DFT results

| Compound | Case | Functional | Remark | Result |
|---|---|---|---|---|
| gaseous Rh(OH)3 | name: trihydroxorhodium | ωB97X-D3(BJ) | - | centre-to-ligand Rh–O distance 1.823 Å; angle subtended at Rh by two O atoms 120 degrees |
| O on As's site with added H near the interface of Al2O3 on As-terminated In0.5Ga0.5As(001) | 4.4 Å beneath the top (001) surface of In$_{0.5}$Ga$_{0.5}$As, As-terminated, in contact with Al$_{2}$O$_{3}$, interface 1 | HSE06 hybrid DFT | one site in one model; a metastable level; its depth differs with its charge; this method missed its lab check | trap energy E$_{T}$ − E$_{V}$ for the +2/+1 transition, with respect to the In$_{0.5}$Ga$_{0.5}$As valence band 0.29 eV |
| 1 ML H(fcc)/Ru(0001) | N atom (in C11H24N3Zr, which has no bond to the surface; bonded to 2 C and Zr; one of 2 alike) of reacted ZrCp(NMe2)3 (turned into C11H24N3Zr (with H from the slab, with no bond to the surface)), coverage = 0.99/nm2 | r2SCAN on r2SCAN+rVV10 geometries | other products may be lower | Bader charge on N in the ground state -1.28 e; initial-state N 1s CLS range over like atoms (max − min) 0.10 eV |
| hydroxylated monoclinic ZrO2(-111), with 4.5 bridging OH per nm² | reaction C2H5O* → C2H4 + O* + H* at a full inhibitor layer of ethanol (bound by EtOH + OH* → C2H5O* + H2O; 4.5 per nm²), 1.33 nm² cell | transition-state theory on HSE06-D3(BJ)//r2SCAN+rVV10 | r2SCAN+rVV10 missed its lab check on layers' densities and losses | log10 of the net turnover frequency in s⁻¹ at 150 °C, neglecting competing reactions -6.8; log10 of the net turnover frequency in s⁻¹ at 250 °C, neglecting competing reactions -3.1; log10 of the net turnover frequency in s⁻¹ at 350 °C, neglecting competing reactions -0.5; log10 of the net turnover frequency in s⁻¹ at 450 °C, neglecting competing reactions 1.4 |
| clean Ge(001)-(2×1) under +1.5% biaxial strain | reaction SiHCl3(g) → SiHCl2* + Cl* (dissociative adsorption; the two halves go to facing atoms of two dimer rows) at whichever two nearby dimer atoms give the lowest path (bare Ge and bare Ge), 2.64 nm² surface cell | r2SCAN+rVV10 | - | zero-point vibrational contribution to the activation energy out of the adsorbed precursor state -0.01 eV; zero-point energy correction to the transition-state energy relative to the separated reactants 0.00 eV; change in the pre-reaction adsorption energy on including ZPE 0.01 eV; ZPE(product) − ZPE(separated reactants) 0.01 eV |
| native copper oxide modeled as Cu$_{2}$O(100) with 5.6 bridging OH nm⁻² | reaction [C4H10O3P]* + Ru(tmm)(CO)3 → [C4H10O3P]Ru(tmm)(CO)2* + CO (Ru(tmm)(CO)3 = tricarbonyl(trimethylenemethane)ruthenium) at a full inhibitor layer of butylphosphonic acid (bound by BuPO3H2 + OH* → PC4H10O3* + H2O; 5.6 per nm²), less one molecule per cell,, 1.43 nm² supercell | rev-vdW-DF2//r2SCAN+rVV10 | not checked against measurements; from a constrained structure, not a true saddle; other bonds change too; the reference layer relaxed to a lower form | E$_{TS}$ relative to the separated reactants 4.32 eV; activation barrier from the adsorbed state 4.86 eV |
| InGaZnO$_{4}$ (amorphous, quench rate = 3 K/ps) | Zn atom (bonded to 4 O; 2.54 Å from the defect) at interstitial H (charge +1; as a hydroxyl; nearest metals Zn at 2.5 Å, In at 2.6 Å, Ga at 2.9 Å, Zn at 2.9 Å and Zn at 3.1 Å) | LAK on r2SCAN geometries | such values missed their lab check; a learned potential made the glass; includes a lasting rearrangement of the glass | C_Q (e²qQ/h) of ⁶⁷Zn 27.3 MHz |
| the gas-phase reaction Rh(Me-amd)(cod) → Rh(Me-amd) + cod | Me-amd: N,N'-dimethylacetamidinato, cod: 1,5-cyclooctadiene | a collision-limit estimate on CCSD(T)//PBE0-D3(BJ) | not checked against measurements; a ground state's spin is unsure | maximum possible log10 k∞ at 200 °C, k∞ in s⁻¹ -22.6; maximum possible log10 k∞ at 300 °C, k∞ in s⁻¹ -15.0; maximum possible log10 k∞ at 400 °C, k∞ in s⁻¹ -9.7 |
| wurtzite GaN with Mg on 16.7% of the cation sites and Nb on 8.33% of the cation sites | stress-free, one quasi-random Ga36Mg8Nb4N48 cell | DFT (PBEsol) | the same calculation in r2SCAN+rVV10 missed its lab check | ε$_{xx}$^∞ (x ⊥ c) 6.15; out-of-plane optical dielectric constant (parallel to c) 6.35 |
| the gas-phase ion-pair formation e⁻ + InHMeCl → InHCl⁺ + CH3⁻ + e⁻ | - | B2GP-PLYP-D3(BJ)//ωB97X-D3(BJ) | not checked against measurements | E$_{th}$ (thermochemical, 0 K) 10.06 eV |
| N,N'-dimethyl-2,4-pentanediimine (enamine) adsorbed on hydroxylated α-Al2O3(0001), with 15.3 bridging OH per nm² | coverage 0.73 per nm², intact | r2SCAN+rVV10 | - | sum of the net atomic Bader charges over the adsorbate 0.05 e; adsorption-induced change in vacuum level, ΔE$_{vac}$ 0.23 eV |
| third transition state in the aqueous cleavage of the Si-N bond of Si(NHSiH3)2F-NHSiH3 (a cluster model of silicon nitride) by HF with H3PO4 | 3 further explicit waters, etchant at 1 mol/L, its parts already together, associative path; at this point: Si-O forms | B3LYP-D4/C-PCM | - | length of the Si–N bond to the leaving group 1.872 Å; magnitude of the imaginary vibrational frequency 76 cm-1; interatomic distance r(Si-O) for the developing bond 2.812 Å; forming bond–leaving group bond angle 75 degrees |